Simulation summary

crystal  system  method  minimum bond distance r_min(Ru–Ru) [Å]  Ru-Ru bond length (max) [Å]  interatomic distance of the Ru-O bond (substrate to adsorbate) [Å]
clean Ru(0001) surface  surface Ru atom (bonded to 9 Ru, and to O of the adsorbate; 0.1 Å above the adsorbate-free surface's top heavy atom; one of 3 alike) beside intact adsorbed Hf(OiPr)4, surface coverage 0.63 nm⁻²  r2SCAN+rVV10  2.63  2.75  2.16